First-principles data

We ran GGA-PBEsol on Ag11CuSn4 (space group Amm2) and found that its density of states within about 0.4 eV of the Fermi level is 0.260 states/eV per atom.
We ran PW91 on ZrRu6Ge3Si3 (space group P-6m2) (on the lattice of ZrCo6Ge3Si3) and found that its density of states within about 0.4 eV of the Fermi level is 0.741 states/eV per atom.